Simulation summary

Q: What does harmonic transition-state theory on optB88-vdW//rev-vdW-DF2 give for the reaction SiN(CH3)2* + H* → HN(CH3)2* + Si* on Sc/Si-terminated ScSi(010) (axes c < a < b) (remark: the same calculation in rev-vdW-DF2 missed its lab check on barriers; a lower path, on which other bonds change too, may exist)?
A: The base-10 logarithm of the per-site forward rate constant in s⁻¹ at 200 °C and unit coverages is -7.2, the base-10 logarithm of the per-site forward rate constant in s⁻¹ at 300 °C and unit coverages is -3.6, the base-10 logarithm of the per-site forward rate constant in s⁻¹ at 400 °C and unit coverages is -1.1 and the log10 of the reverse rate constant in s⁻¹ at 300 °C, per site at unit coverages is -3.1.

Task: estimate the harmonic transition-state theory on optB88-vdW//rev-vdW-DF2 result for the loss of H from Ir(acac)(CO)2* to give Ir(CH3C(O)CC(CH3)O)(CO)2* and H* on Ir(211) precovered by Si at 2.2 per nm² (1.82 nm² cell, acac: acetylacetonate) (remark: the same calculation in rev-vdW-DF2 missed its lab check on clean surfaces' barriers; may be too fast, as any rise to the separated fragments isn't counted).
Answer: log10 of the forward rate constant in s⁻¹ at 200 °C 8.3, log10 of the forward rate constant in s⁻¹ at 300 °C 9.5, log10 of the forward rate constant in s⁻¹ at 400 °C 10.3 and common logarithm of the reaction probability per molecule striking the surface from the gas at 300 °C 0.0

Q: What does harmonic transition-state theory on optB88-vdW//rev-vdW-DF2 give for the reaction Mo(cyclo[CCHCHCHCH])* → Mo* + cyclo[CCHCHCHCH]* on Mo/Si-terminated tetragonal MoSi2(110) (remark: the same calculation in rev-vdW-DF2 missed its lab check on barriers; DFT didn't follow the whole path)?
A: The log10 of the forward rate constant in s⁻¹ at 200 °C is -8.1, the log10 of the forward rate constant in s⁻¹ at 300 °C is -4.5, the log10 of the forward rate constant in s⁻¹ at 400 °C is -2.0 and the log10 of the reverse rate constant in s⁻¹ at 300 °C, per site at unit coverages is 7.9.

Task: estimate the harmonic transition-state theory on rev-vdW-DF2 result for the reaction Mo(PhEt)2* + O* → Mo(PhEt)* + cyclo[C(CH2CH3)CHCH(O)CHCHCH]* on Mo(111) (PhEt: ethylbenzene) (remark: this method missed its lab check on barriers; an adsorbate's ring lies on the surface, and has nearly left its metal; the barrier may be far too high, as the path may not begin at the reactant's lowest pose; only an estimate, as no saddle converged).
Answer: base-10 logarithm of the per-site forward rate constant in s⁻¹ at 200 °C and unit coverages 6.5, base-10 logarithm of the per-site forward rate constant in s⁻¹ at 300 °C and unit coverages 7.6 and base-10 logarithm of the per-site forward rate constant in s⁻¹ at 400 °C and unit coverages 8.3

Task: estimate the harmonic transition-state theory on optB88-vdW//rev-vdW-DF2 result for the reaction SiH3Cl* → SiH2Cl* + H* on Si-terminated tetragonal WSi2(112) precovered with 4.8 CH3 per nm² (1.24 nm² cell) (remark: the same calculation in rev-vdW-DF2 missed its lab check on clean surfaces' barriers; the surface itself rearranges; the layer rearranges into a higher form than its reference, and a lower one may exist).
Answer: log10 of the forward rate constant in s⁻¹ at 200 °C -1.2, log10 of the forward rate constant in s⁻¹ at 300 °C 1.2, log10 of the forward rate constant in s⁻¹ at 400 °C 2.8, log10 of the reverse rate constant in s⁻¹ at 300 °C, per site at unit coverages 0.6 and log10 of the probability of reaction per impinging gas molecule at 300 °C, provided the layer does not block it -11.8

Q: What does harmonic transition-state theory on r2SCAN+rVV10//rev-vdW-DF2 give for the reaction CHCCH(O)CHCCH* → CHCCHCH(O)CC* + H* on Rh(100) (remark: the same calculation in rev-vdW-DF2 missed its lab check on barriers)?
A: The log10 of the forward rate constant in s⁻¹ at 200 °C is 5.2, the log10 of the forward rate constant in s⁻¹ at 300 °C is 6.7, the log10 of the forward rate constant in s⁻¹ at 400 °C is 7.7 and the log10 of the reverse rate constant in s⁻¹ at 300 °C, per site at unit coverages is 6.4.

Q: What does harmonic transition-state theory on rev-vdW-DF2 give for the elementary step Ni(CH3)Cl* + H* → NiCl* + CH4* on Ni(111) (remark: this method missed its lab check on barriers; the saddle is only one stage's, and another may be higher; DFT didn't follow the whole path)?
A: The base-10 logarithm of the per-site forward rate constant in s⁻¹ at 200 °C and unit coverages is 7.2, the base-10 logarithm of the per-site forward rate constant in s⁻¹ at 300 °C and unit coverages is 8.4, the base-10 logarithm of the per-site forward rate constant in s⁻¹ at 400 °C and unit coverages is 9.2 and the log10 of the reverse rate constant in s⁻¹ at 300 °C, per site at unit coverages is 8.9.

Task: estimate the harmonic transition-state theory on rev-vdW-DF2 result for the reaction Ti(C6H6)2* → Ti(C6H6)* + C6H6* on Si/Ti-terminated C54-TiSi2(131) (axes a < b < c) (remark: this method missed its lab check on barriers; the saddle is mainly another motion than the bond's breaking).
Answer: log10 of the forward rate constant in s⁻¹ at 200 °C 6.2, log10 of the forward rate constant in s⁻¹ at 300 °C 7.1, log10 of the forward rate constant in s⁻¹ at 400 °C 7.8, log10 of the reverse rate constant in s⁻¹ at 300 °C, per site at unit coverages -9.2 and common logarithm of the reaction probability per molecule striking the surface from the gas at 300 °C 0.0

Q: What does harmonic transition-state theory on r2SCAN+rVV10//rev-vdW-DF2 give for the reaction Ti(N(CH3)2)2Cl2* → Ti(N(CH3)2)Cl2* + N(CH3)2* on Al-terminated Al3Ti(110) precovered with 5.0 C2H5 per nm² (1.4 nm² cell) (remark: the same calculation in rev-vdW-DF2 missed its lab check on clean surfaces' barriers; the barrier may be too high, as the path starts above the reactants' lowest state; the saddle has no imaginary mode on a rigid slab; the program warned about an electronic state; the layer rearranges into a higher form than its reference, and a lower one may exist; may be too fast, as any rise to the separated fragments isn't counted)?
A: The log10 of the forward rate constant in s⁻¹ at 200 °C is -13.1, the log10 of the forward rate constant in s⁻¹ at 300 °C is -9.0, the log10 of the forward rate constant in s⁻¹ at 400 °C is -6.2 and the log10 of the probability of reaction per impinging gas molecule at 300 °C, provided the layer does not block it is -22.6.

Q: What does harmonic transition-state theory on optB88-vdW//rev-vdW-DF2 give for the elementary step Si2H6* → SiH3SiH2* + H* on CoSi(100) (Co/Si termination, CH2CHCH2 precoverage 3.4 nm⁻²) (1.17 nm² cell) (remark: the same calculation in rev-vdW-DF2 missed its lab check on clean surfaces' barriers; the layer rearranges into a higher form than its reference, and a lower one may exist; an adsorbed state may be short-lived; it may split as it lands)?
A: The log10 of the forward rate constant in s⁻¹ at 200 °C is 12.4, the log10 of the forward rate constant in s⁻¹ at 300 °C is 12.6 and the log10 of the forward rate constant in s⁻¹ at 400 °C is 12.7.

Task: estimate the harmonic transition-state theory on RPBE//rev-vdW-DF2 result for the reaction AlH2Cl* → AlH2* + Cl* on Al/Ru-terminated RuAl(110).
Answer: log10 of the forward rate constant in s⁻¹ at 200 °C -0.9, log10 of the forward rate constant in s⁻¹ at 300 °C 1.4, log10 of the forward rate constant in s⁻¹ at 400 °C 3.0, log10 of the reverse rate constant in s⁻¹ at 300 °C, per site at unit coverages 11.3 and common logarithm of the reaction probability per molecule striking the surface from the gas at 300 °C 0.0

Q: What does harmonic transition-state theory on r2SCAN+rVV10//rev-vdW-DF2 give for SiFCH3* → SiCH3* + F* on Si-terminated HfSi(210) (b < c < a) (remark: the same calculation in rev-vdW-DF2 missed its lab check on barriers)?
A: The log10 of the forward rate constant in s⁻¹ at 200 °C is 11.1, the log10 of the forward rate constant in s⁻¹ at 300 °C is 11.4, the log10 of the forward rate constant in s⁻¹ at 400 °C is 11.6 and the log10 of the reverse rate constant in s⁻¹ at 300 °C, per site at unit coverages is 11.4.

Task: estimate the harmonic transition-state theory on r2SCAN+rVV10//rev-vdW-DF2 result for the reaction Ru(acac)2(CO)2* → Ru(acac)(CO)2* + acac* on Ru(10-15) precovered with 1.2 acac per nm² (1.69 nm² cell, acac: acetylacetonate) (remark: the same calculation in rev-vdW-DF2 missed its lab check on clean surfaces' barriers; DFT didn't follow the whole path; may be too fast, as any rise to the separated fragments isn't counted).
Answer: log10 of the forward rate constant in s⁻¹ at 200 °C 6.7, log10 of the forward rate constant in s⁻¹ at 300 °C 8.0, log10 of the forward rate constant in s⁻¹ at 400 °C 9.0 and log10 of the probability of reaction per impinging gas molecule at 300 °C, provided the layer does not block it 0.0

Task: estimate the harmonic transition-state theory on optB88-vdW//rev-vdW-DF2 result for the reaction iPr-dad* → CH3CH(CH2)NCHCHNCH(CH3)CH3* + H* on Al-terminated NiAl(100) (iPr-dad: 1,4-diisopropyl-1,4-diazabutadiene) (remark: the same calculation in rev-vdW-DF2 missed its lab check on barriers).
Answer: log10 of the forward rate constant in s⁻¹ at 200 °C -1.2, log10 of the forward rate constant in s⁻¹ at 300 °C 1.2, log10 of the forward rate constant in s⁻¹ at 400 °C 3.0, log10 of the reverse rate constant in s⁻¹ at 300 °C, per site at unit coverages -4.4 and common logarithm of the reaction probability per molecule striking the surface from the gas at 300 °C 0.0

Q: What does harmonic transition-state theory on r2SCAN+rVV10//rev-vdW-DF2 give for the reaction Ni(Cp)* + H* → Ni* + CpH* on Al-terminated Ni2Al3(10-11) (remark: the same calculation in rev-vdW-DF2 missed its lab check on barriers; the saddle is only one stage's, and another may be higher; DFT didn't follow the whole path)?
A: The base-10 logarithm of the per-site forward rate constant in s⁻¹ at 200 °C and unit coverages is -18.7, the base-10 logarithm of the per-site forward rate constant in s⁻¹ at 300 °C and unit coverages is -13.6, the base-10 logarithm of the per-site forward rate constant in s⁻¹ at 400 °C and unit coverages is -10.0 and the log10 of the reverse rate constant in s⁻¹ at 300 °C, per site at unit coverages is -1.1.

Task: estimate the harmonic transition-state theory on rev-vdW-DF2 result for SiH3CH3(ads) → CH3(ads) + SiH3(ads) on TaSi2(10-12) (Si termination, Br precoverage 7.9 nm⁻²) (1.53 nm² cell) (remark: this method missed its lab check on clean surfaces' barriers; the surface itself rearranges; an adsorbed state may be short-lived; the layer has a lower arrangement that the search missed; the layer rearranges into a higher form than its reference, and a lower one may exist; may include a further rebuilding of the surface).
Answer: log10 of the forward rate constant in s⁻¹ at 200 °C -30.6, log10 of the forward rate constant in s⁻¹ at 300 °C -23.4, log10 of the forward rate constant in s⁻¹ at 400 °C -18.3 and log10 of the reverse rate constant in s⁻¹ at 300 °C, per site at unit coverages -5.5

Q: What does harmonic transition-state theory on r2SCAN+rVV10//rev-vdW-DF2 give for Al(C2H5)2(Cp)(ads) → Al(C2H5)2(ads) + Cp(ads) on Al3Sc(111) with Al/Sc termination (remark: the same calculation in rev-vdW-DF2 missed its lab check on barriers; an adsorbate's ring lies on the surface, and has nearly left its metal)?
A: The log10 of the forward rate constant in s⁻¹ at 200 °C is 10.3, the log10 of the forward rate constant in s⁻¹ at 300 °C is 10.9 and the log10 of the forward rate constant in s⁻¹ at 400 °C is 11.3.

Task: estimate the harmonic transition-state theory on rev-vdW-DF2 result for the reaction Si2Cl6* → 2 SiCl3* on Si-terminated IrSi(011) (axes b < a < c) precovered with 5.1 F per nm² (1.57 nm² cell) (remark: this method missed its lab check on clean surfaces' barriers; only an estimate, as no saddle converged; may be too fast, as any rise to the separated fragments isn't counted).
Answer: log10 of the forward rate constant in s⁻¹ at 200 °C -13.3, log10 of the forward rate constant in s⁻¹ at 300 °C -8.7, log10 of the forward rate constant in s⁻¹ at 400 °C -5.5 and log10 of the probability of reaction per impinging gas molecule at 300 °C, provided the layer does not block it -21.9

Task: estimate the harmonic transition-state theory on optB88-vdW//rev-vdW-DF2 result for CH3CH2CH3(ads) → CH3CH2CH2(ads) + H(ads) on the Pt(111) surface (remark: the same calculation in rev-vdW-DF2 missed its lab check on barriers).
Answer: log10 of the forward rate constant in s⁻¹ at 200 °C 5.2, log10 of the forward rate constant in s⁻¹ at 300 °C 6.4, log10 of the forward rate constant in s⁻¹ at 400 °C 7.3, log10 of the reverse rate constant in s⁻¹ at 300 °C, per site at unit coverages 6.2 and common logarithm of the reaction probability per molecule striking the surface from the gas at 300 °C -4.5

Q: What does harmonic transition-state theory on r2SCAN+rVV10//rev-vdW-DF2 give for the reaction SiH3N(CH3)2* → N(CH3)2* + SiH3* on Ru/Si-terminated CsCl-type RuSi(110) precovered with 12.3 F per nm² (0.97 nm² cell) (remark: the same calculation in rev-vdW-DF2 missed its lab check on clean surfaces' barriers; the surface itself rearranges; the layer rearranges into a lower form than its reference; an adsorbed state may be short-lived; it may split as it lands; the layer has a lower arrangement that the search missed; counts from the reactant's rearranged layer; the top may be too high, as its layer is in a higher form than the reactant's; may include a further rebuilding of the surface; only an estimate, as no saddle converged; may be too fast, as any rise to the separated fragments isn't counted)?
A: The log10 of the forward rate constant in s⁻¹ at 200 °C is -57.3, the log10 of the forward rate constant in s⁻¹ at 300 °C is -45.3 and the log10 of the forward rate constant in s⁻¹ at 400 °C is -36.8.

Q: What does harmonic transition-state theory on RPBE//rev-vdW-DF2 give for the reaction Al(N(CH3)2)2(EtCp)* → Al(N(CH3)2)(EtCp)* + N(CH3)2* on Al/Co-terminated CoAl(110) (remark: an adsorbate's ring lies on the surface, and has nearly left its metal)?
A: The log10 of the forward rate constant in s⁻¹ at 200 °C is -0.4, the log10 of the forward rate constant in s⁻¹ at 300 °C is 1.8, the log10 of the forward rate constant in s⁻¹ at 400 °C is 3.4 and the log10 of the reverse rate constant in s⁻¹ at 300 °C, per site at unit coverages is -0.9.

Q: What does harmonic transition-state theory on optB88-vdW//rev-vdW-DF2 give for CH3I* scission to CH3* + I* on Si-terminated ZrSi2 (021) (axis convention c < a < b) (remark: the same calculation in rev-vdW-DF2 missed its lab check on barriers)?
A: The log10 of the forward rate constant in s⁻¹ at 200 °C is 5.9, the log10 of the forward rate constant in s⁻¹ at 300 °C is 7.1, the log10 of the forward rate constant in s⁻¹ at 400 °C is 7.9, the log10 of the reverse rate constant in s⁻¹ at 300 °C, per site at unit coverages is -10.9 and the common logarithm of the reaction probability per molecule striking the surface from the gas at 300 °C is -2.0.

Task: estimate the harmonic transition-state theory on rev-vdW-DF2 result for CCOH* → CCO* + H* on η2-CuAl(001) (Al/Cu-terminated, axis convention b < c < a) (remark: this method missed its lab check on barriers).
Answer: log10 of the forward rate constant in s⁻¹ at 200 °C 7.7, log10 of the forward rate constant in s⁻¹ at 300 °C 8.7, log10 of the forward rate constant in s⁻¹ at 400 °C 9.3 and log10 of the reverse rate constant in s⁻¹ at 300 °C, per site at unit coverages 1.6

Q: What does harmonic transition-state theory on RPBE//rev-vdW-DF2 give for the reaction Al(iPr-amd)(C2H5)* → Al(iPr-amd)* + C2H5* on Al/Cu-terminated θ-CuAl2(101) (iPr-amd: N,N'-diisopropylacetamidinate)?
A: The log10 of the forward rate constant in s⁻¹ at 200 °C is 8.7, the log10 of the forward rate constant in s⁻¹ at 300 °C is 9.5, the log10 of the forward rate constant in s⁻¹ at 400 °C is 10.1 and the log10 of the reverse rate constant in s⁻¹ at 300 °C, per site at unit coverages is 6.4.